Calculated properties

Calculations on V2Ni3Si (space group P63/mmc) with DFT-r2SCAN yield a net magnetization of 0.65 Bohr magnetons per atom.

Calculations on LiY₂CuGe₂ (space group P6̄m2) with DFT-r2SCAN yield a net magnetization of 0.00 Bohr magnetons per atom.

Calculations on EuAu₂ (space group Imma) with DFT-PBE yield a net magnetization of 2.33 Bohr magnetons per atom.

With DFT-r2SCAN, we obtain for NaPbLuO₄ (space group Pmc2₁) a net magnetization of 0.00 Bohr magnetons per atom.

With DFT-PBE, we obtain for LaRu₂B₆ (space group Immm) a net magnetization of 0.00 Bohr magnetons per atom.

Calculations on MnFe₂B (space group Pnma) with DFT-PBE yield a net magnetization of 0.97 Bohr magnetons per atom.

With DFT-r2SCAN, we obtain for Eu₃(BO₃)₂ (space group C2/m) a net magnetization of 1.91 Bohr magnetons per atom.

With PBE+U, we obtain for CsFeO2 (space group Cc) a net magnetization of 0.00 Bohr magnetons per atom.